formula	symmetry	system	functional	volume per atom [Å³ per atom]
HfTiGe2O8	I-4	+0.8% biaxial strain in the (001) plane	WC	10
HfIr2Cu	P4/mmm, no. 123	-	mBEEF	14
YGa3	Pm-3m	-2% biaxial strain in the (001) plane	PET-MAD-S 1.6 (machine-learned potential)	19
NiPd7B4	Cm, no. 8	under uniaxial strain of -0.8% in the [001] direction	DFT (PBEsol)	12